compound; symmetry; case; functional; remark; third-order anharmonic force in classically sampled thermal configurations as a percent of the harmonic force; percentage share of four-phonon interactions in the scattering of heat-conducting phonons; percentage contribution of tunneling to thermal conductivity
RhPS; No. 198; calculated at 300 K; DFT (r2SCAN); -; 10; 2; 0.00
magnesium tin nitride (MgSnN2); No. 122; calculated at 600 K; DFT (r2SCAN); -; 23; 6; 1
CaSc2VO6; No. 1; calculated at 300 K; r²SCAN+U; -; 15; 4; 10
Sr2FePdO6; No. 148; calculated at 300 K; r²SCAN+U; These force constants put the top of the spectrum at 605 cm⁻¹, where frozen waves give 657, so the fit is doubtful; 20; 21; 35
NiCr3S6; R-3; at 600 K; DFT (r2SCAN); -; 25; 14; 11
LiSr2(CN2)I3; No. 227; calculated at 300 K; DFT (r2SCAN); -; 17; 13; 35
CuNiAuO4; No. 74; calculated at 300 K; r²SCAN+U; -; 18; 5; 5
Lu2GeO5; No. 14; calculated at 300 K; DFT (r2SCAN); -; 15; 8; 13
FeB-type hafnium monosilicide; -; calculated at 300 K; DFT (r2SCAN); -; 12; 8; 0.00
alpha-terbium(III) sulfide; -; calculated at 600 K; DFT (r2SCAN); -; 22; 9; 15
FeCrV4O12; No. 5; calculated at 600 K; r²SCAN+U; -; 22; 22; 33
Ba2Ta2O7; No. 63; calculated at 600 K; DFT (r2SCAN); -; 21; 13; 33